{"compound": "rhombohedral Al2B3P4Sb", "space_group": "R3m", "method": "r2SCAN+SOC", "ΔHf [eV atom⁻¹]": -0.19}
{"compound": "La2SrIn", "space_group": "P4/mmm", "method": "r2SCAN+SOC", "ΔHf [eV atom⁻¹]": -0.22}
{"compound": "tetragonal Mg-Pt-Pd compound MgPtPd2", "space_group": "P4/mmm", "method": "DFT-LDA", "ΔHf [eV atom⁻¹]": -0.52}
{"compound": "orthorhombic lead copper sulfide Pb2CuS3", "space_group": "Immm", "method": "MS-B86bl", "ΔHf [eV atom⁻¹]": -0.21}
{"compound": "tetragonal lanthanum cobalt iridium germanide La4CoIr3Ge4", "space_group": "I-42m", "method": "BEEF-vdW", "remark": "doubtful: it includes the strain energy of another functional's geometry", "ΔHf [eV atom⁻¹]": -0.72}
{"compound": "tetragonal In2GeS", "space_group": "I-42d", "method": "DFT-LDA", "remark": "doubtful: it includes the strain energy of another functional's geometry", "ΔHf [eV atom⁻¹]": -0.24}
{"compound": "rhombohedral TaBSe", "space_group": "R-3m", "method": "BEEF-vdW", "ΔHf [eV atom⁻¹]": -0.77}
{"compound": "triclinic Cs2Sb2STe2Se", "space_group": "P1", "method": "optB86b-vdW", "remark": "doubtful: it includes the strain energy of another functional's geometry", "ΔHf [eV atom⁻¹]": -0.62}
{"compound": "orthorhombic Cu2HgSnS2Se2", "space_group": "Fmm2", "method": "LAK", "remark": "doubtful: it includes the strain energy of another functional's geometry", "ΔHf [eV atom⁻¹]": -0.35}
{"compound": "monoclinic calcium oxide CaO2", "space_group": "C2/c", "method": "r2SCAN meta-GGA", "ΔHf [eV atom⁻¹]": -2.16, "measured": "CaO2 (I4/mmm): formation enthalpy = -652.7 kJ/mol (298 K)"}
{"compound": "orthorhombic Ti3Ta2NbMn3Ru3", "space_group": "Cmm2", "method": "optB86b-vdW", "remark": "doubtful: it includes the strain energy of another functional's geometry", "ΔHf [eV atom⁻¹]": -0.47}
{"compound": "rhombohedral Ga5P4As", "space_group": "R3m", "method": "DFT-LDA", "ΔHf [eV atom⁻¹]": -0.40}
{"compound": "tetragonal magnesium silver tin sulfide MgAg2SnS4", "space_group": "P-42m", "method": "GGA-PBEsol", "ΔHf [eV atom⁻¹]": -0.54}
{"compound": "monoclinic Ca-Mg-Ag-Au compound Ca3Mg3Ag5Au", "space_group": "Cm", "method": "r2SCAN meta-GGA", "ΔHf [eV atom⁻¹]": -0.31}
{"compound": "orthorhombic AgBSSe", "space_group": "I212121", "method": "r2SCAN+D4", "ΔHf [eV atom⁻¹]": -0.27}
{"compound": "rhombohedral tantalum indium carbide Ta2InC", "space_group": "R3m", "method": "r2SCAN meta-GGA", "ΔHf [eV atom⁻¹]": -0.49}